{"compound": "CuSiNS", "space_group": "Pca2_1", "method": "HSE", "calculated Eg^dir [eV]": 3.05}
{"compound": "La2MgTiO6", "space_group": "R-3", "method": "HSE", "calculated Eg^dir [eV]": 5.02}
{"compound": "NaLuW2O8", "space_group": "I-4m2", "method": "HSE", "calculated Eg^dir [eV]": 5.59}
{"compound": "Ga3O3N", "space_group": "R-3m", "method": "r2SCANh", "calculated Eg^dir [eV]": 3.34, "crystal density [g/cm³]": 6.34, "energy relative to competing phases [meV per atom]": 51}
{"compound": "Ti(TeO3)2", "space_group": "P2_1", "method": "HSE", "calculated Eg^dir [eV]": 4.16}
{"compound": "HoAgSe2", "space_group": "P212121", "method": "HSE", "remark": "4f levels left out", "calculated Eg^dir [eV]": 1.99}
{"compound": "LiBe4AlN4", "space_group": "P2/m", "method": "HSE", "calculated Eg^dir [eV]": 6.07}
{"compound": "NaCd2ScTe4", "space_group": "P-3m1", "method": "HSE", "calculated Eg^dir [eV]": 1.95}
{"compound": "Cd3GaSb3", "space_group": "P21/c", "method": "r2SCAN+rVV10", "calculated Eg^dir [eV]": 0.53}
{"compound": "FeSbO4", "space_group": "I4_1md", "method": "HSE", "calculated Eg^dir [eV]": 3.11}
{"compound": "HfVO3", "space_group": "R3c", "method": "r2SCAN+U", "calculated Eg^dir [eV]": 2.63}
{"compound": "Sr2LuSbO6", "space_group": "R-3", "method": "HSE", "calculated Eg^dir [eV]": 5.78, "crystal density [g/cm³]": 6.86, "measured": "Sr2LuSbO6 (cubic, Fm-3m): density 6.9 g/cm³"}
{"compound": "Ni2PdCl6", "space_group": "P-3m1", "method": "r²SCAN", "calculated Eg^dir [eV]": 1.31}
{"compound": "Sr2Cd2P2Te", "space_group": "R-3m", "method": "HSE", "calculated Eg^dir [eV]": 1.56}
{"compound": "CaBeH4", "space_group": "Cmcm", "method": "PBE0", "calculated Eg^dir [eV]": 5.86, "crystal density [g/cm³]": 1.39}
{"compound": "NaV2F5", "space_group": "I4mm", "method": "r2SCAN+U", "calculated Eg^dir [eV]": 0.83}